Simulation summary

| Crystal | System | Functional | Remark | Result | measured |
|---|---|---|---|---|---|
| Sc-substituted wurtzite AlN (16.7% cation-site substitution) | film orientation (0001), +2% biaxial strain, single quasi-random Al40Sc8N48 supercell, lowest unconstrained path located for switching 48 formula units | HSE06 on r2SCAN+rVV10 geometries | not checked against measurements | polarization switching barrier 65.5 meV per formula unit | - |
| Si | substitutional Au atom | DD-RSH-CAM | spin-orbit coupling matters here, and is left out; less sure for a partly filled d or f shell | charge-state transition level (+1/0) referenced to the VBM 0.37 eV; charge-state transition level (+1/0) under the CBM 0.72 eV; charge-state transition level (0/-1) referenced to the VBM 0.73 eV; charge-state transition level (0/-1) under the CBM 0.35 eV | Si (Fd-3m): defect level above the valence band 0.35 eV (for Au, donor level), defect level below the conduction band 0.76 eV (for Au, donor level), defect level above the valence band 0.58 eV (for Au, 300 K, acceptor), defect level below the conduction band 0.53 eV (single crystal, for Au, acceptor, -/0, DLTS) |
| amorphous multicomponent oxide with In, Ga and Zn cations in a mole ratio of 2:3:1 | 12 Zn atoms, pristine, quenched model 2 | r2SCAN | not checked against measurements; a learned potential made the glass | mean Zn 1s core-level binding-energy shift in the initial-state approximation for the 9 sites bonded to 4 O, with respect to the mean of all Zn sites -0.05 eV; mean Zn 1s core-level binding-energy shift in the initial-state approximation for the 3 sites bonded to 5 O, with respect to the mean of all Zn sites 0.14 eV | - |
| gaseous MgCl(SMe)⁺ | doublet, cation of: chloro(methanethiolato)magnesium | ωB97X-D3(BJ) | - | zero-point energy 1.073 eV; min. harmonic vib. freq. 29 cm⁻¹; maximum harmonic vibrational wavenumber 3193 cm⁻¹ | - |
| AlMe3 adsorbed on bare α-quartz SiO2(0001), closed by siloxane bridges | 0.70 intact molecules per nm² | CCSD(T)-corrected RPA+rSE//r2SCAN+rVV10 | not checked against measurements; counts from the monomer, though the vapour can be largely dimers | adsorption energy, negative when adsorption is favourable -0.47 eV | - |
| HN(CH3)2 on Si-terminated tetragonal MoSi2(112) | - | optB88-vdW//rev-vdW-DF2 | the same calculation in rev-vdW-DF2 missed its lab check | surface binding energy of the adsorbate, Eb (negative if bound) -1.43 eV; formation energy relative to CH4(g), NH3(g) and H2(g) 0.45 eV | - |
| Si28B24N54C8H10 model of amorphous SiBCN with 8 at.% hydrogen | one Ne atom, in the ring of 7 Si, 2 B and 9 N atoms forming one cell's bottleneck, centered 1.73 Å from the closest atom of the undeformed glass, with a closest contact of 1.84 Å between Ne and H | rev-vdW-DF2 on r2SCAN+rVV10 geometries | not checked against measurements; the glass is a bond-switching model; the top is approximate, as no saddle converged | ETS − E_gas for permeation (TS: highest point of the easiest path through the glass, gas: free-gas reference state) 0.24 eV; activation energy for diffusion, from the most stable site to the top of the easiest path through the glass 0.37 eV | - |
| SiO2 on Si(001) under 1.5% biaxial compression | Si dangling bond (backed by three Si, a centre of the Pb family) near the interface, located in Si, interface 1 at a distance of 0.9 Å | HSE06 | one site in one model; shallow levels aren't counted | ground-state charge state in the p-type limit (EF at the Si VBM) 0.00 e; defect charge state with the Fermi level at the Si conduction band edge -1 e | - |
| the reaction CH2CH* → CH2C* + H* on Cu(111) | - | optB88-vdW//rev-vdW-DF2 | the same calculation in rev-vdW-DF2 missed its lab check | activation energy from the adsorbed reactant 1.01 eV | - |
| aqueous cleavage of the Si-O bond of Si(OH)2-O in the ring Si(OH)2O(SiH2O)3 (a cluster model of SiO2) by water (helped by H3PO4) | 1 M etchant, 3 more waters treated explicitly, associative channel | ωB97M-V/SMD//B3LYP-D4 | this method missed its lab check; in ωB97M-V/SMD it lies below a neighboring minimum, so is no barrier from that side | Gibbs energy of activation for TS1 measured from the separated reactants (Si-O formation and H transfer, 25 °C) 80.2 kJ mol⁻¹; free energy of the hydrogen-transfer transition state TS2 with respect to the isolated reactants at 25 °C 87.8 kJ mol⁻¹ | - |
| gaseous TiCpBr2 | name: dibromo(cyclopentadienyl)titanium | ωB97M-V without VV10//ωB97X-D3(BJ) | - | μ 3.95 D | - |
| amorphous TiO2 | one H2O molecule | r2SCAN+rVV10 | not checked against measurements; a learned potential made the glass; for the intact gas, which may also react with the glass | median over 5 cells of the minimum solution energy (relative to the free gas, negative if bound) -0.79 eV; median solution energy over 5 cells with zero-point correction (most favourable site in each, relative to the free gas, negative if bound) -0.67 eV | - |
| NH2/NH-terminated amorphous Si3N4 (4.3 NH2/nm², 4.3 NH/nm²) | reaction HCOOH → O2CH* + H* (by O-H scission, opening one of the surface's Si-N bonds), 1.16 nm² periodic slab, gas held at 10 Pa | transition-state theory on optB88-vdW//r2SCAN+rVV10 | r2SCAN+rVV10 missed its lab check on sticking probabilities; its edge-sharing tetrahedra may be unusually reactive; one patch of a glass that a learned potential made; the product can fall back, so it assumes a further step that takes 1 s; the saddle may be that of another motion; the slab has a lower form; with estimated vibrations | log10 of net reaction events per site per second at 150 °C, disregarding competing reactions -2.4; log10 of net reaction events per site per second at 250 °C, disregarding competing reactions -4.5; log10 of net reaction events per site per second at 350 °C, disregarding competing reactions -5.8; log10 of net reaction events per site per second at 450 °C, disregarding competing reactions -6.9 | - |
| W at a Σ = 11 (113)[1-10] symmetric tilt GB in body-centred cubic Mo | 1 solute atom per 0.99 nm² | r2SCAN | only its sign was checked against measurements | Rice-Wang embrittlement energy per solute atom, signed negative for embrittlers and positive for cohesion enhancers, solute at its lowest-energy site on either fracture surface -0.02 eV; change in work of separation per unit area (solute at its most stable site on either fracture surface) 0.00 J m⁻² | - |
| amorphous InGaZnO4 of low density (4.75 g/cm³) | O atom (bonded to 2 In, 1 Ga and 1 Zn; 3.03 Å from the defect) at an O vacancy (charge 0; the missing O was bonded to 1 In and 3 Zn; nearest metals Zn at 1.6 Å, In at 1.6 Å, Zn at 2.3 Å, Zn at 3.0 Å and Zn at 3.1 Å) | r2SCAN | such values missed their lab check; a learned potential made the glass; includes a lasting rearrangement of the glass | C_Q (e²qQ/h) of ¹⁷O 3.62 MHz; quadrupolar asymmetry parameter ηQ 0.45 | - |
| normal Si-O bond near the interface of a-SiO2 on a-InGaZnO4 | 0.1 Å into the amorphous InGaZnO4 from interface 2, total charge 0, reaction: Si-O + H2O → Si-OH + H-O | RPBE + transition-state theory with a kT/h prefactor | one path at one site in one model; not checked against measurements | base-10 logarithm of the zero-point-corrected forward rate in s⁻¹ at 125 °C -2.6; base-10 logarithm of the zero-point-corrected forward rate in s⁻¹ at 400 °C 4.0 | - |